Simulation summary

crystal & functional & remark & E_a for hopping along the fast-diffusion direction [eV] \\
\hline
single Co adatom on Ru(0001) with W in a quarter of its top layer & PBEsol & not checked against measurements; the added element's arrangement is assumed & 0.308 \\
single In atom adsorbed on monolayer MoSe2 & PBEsol & the same calculation in r2SCAN+rVV10 missed its lab check on barriers & 0.106 \\